Br10Hf3I2Ti in Cm by HSE06+D3(BJ) → largest spin moment on one atom 1.542 μB
InP, point defect Co_{In}, 1 in 16 by optB88-vdW → largest spin moment on one atom 1.617 μB
KCr4O8 in I4/m by HSEsol → largest spin moment on one atom 2.133 μB
BrCl5Rb2Ru in I4mm by r2SCAN meta-GGA → largest spin moment on one atom 1.433 μB
Br4FeTl(001) surface in Pnna, 15.2 Å film by DFT-LDA (remark: not the ground state) → largest spin moment on one atom 3.561 μB
GaMg2MnN4(010) surface in Pmn21, 11.4 Å film by HISS → largest spin moment on one atom 1.996 μB
Al2BaS4 in P4/nbm, neutral point defect Al_{i}, 28-atom cell by DFT (PBEsol) (remark: doubtful: two programs disagree under PBEsol) → largest spin moment on one atom 0.356 μB
GeIn2MnO6 in R3 by DFT-LDA → largest spin moment on one atom 4.706 μB
Sr2UAg2S5 in C2/m by HSE06 hybrid DFT → largest spin moment on one atom 2.062 μB
CuH2O6Se2 in P21/c by DFT (PBEsol) (remark: not the ground state) → largest spin moment on one atom 0.621 μB
CuK2O2, (110) slab, about 11 Å thick (on the ordered crystal's own axes) by HSE06 hybrid DFT → largest spin moment on one atom 0.493 μB
Ag2CoF6Pd(110) surface in P-1, 9.6 Å film by DFT (PBEsol) → largest spin moment on one atom 2.827 μB
PuO2 in Fm-3m by HSE06 hybrid DFT → largest spin moment on one atom 3.726 μB
MnS4Ti in P2/m, nanosheet, 1 layer by HSE12s → largest spin moment on one atom 3.640 μB
Cr4N in Fdd2, (010) surface, 4.6 Å film by DFT (PBEsol) (remark: doubtful: differences from other cells or methods may come from unequal k-meshes, smearings or other settings) → largest spin moment on one atom 1.312 μB
Sb2Se4V in C2/m by r2SCAN+rVV10 → largest spin moment on one atom 2.631 μB
La2FeSnO6 in R-3, (11-20) surface, 8.7 Å film by HSEsol (remark: not the ground state) → largest spin moment on one atom 4.052 μB
BaLa2O6Ru in R-3 by DFT (PBEsol) → largest spin moment on one atom 1.240 μB
BaV2CoO8 in P-3, (10-10) surface, 8.9 Å film by DFT-LDA → largest spin moment on one atom 1.825 μB
AgBaCrTe3 in P21/m by r2SCANh → largest spin moment on one atom 3.485 μB
CsK2O4Os(100) surface in I-4m2, 12.8 Å film by HSE06 hybrid DFT → largest spin moment on one atom 0.421 μB
CaF6Mn in Fm-3m by DFT (PBEsol) → largest spin moment on one atom 2.670 μB
Ca5MnSe6 in C2/m by DFT (PBEsol) → largest spin moment on one atom 4.465 μB
stannite CdCu2S4Sn, point defect Na_{Sn}, 1 in 4 by DFT (PBEsol) → largest spin moment on one atom 0.052 μB